DFT results

At the DD-PBE0 on HSE06 geometries level, Au incorporated on the Si sublattice (Au_Si) in β-silicon carbide (3C polytype, charge +1, spin 1, about C1 symmetry, nucleus: Au with 4 C at 2.10 to 2.12 Å, part of the defect, 2.12 Å from the atom with the most spin) (remark: the ground state is unsure) shows a ∫(ρ↑ − ρ↓) dV over the atom's Voronoi cell of 0.365 electrons.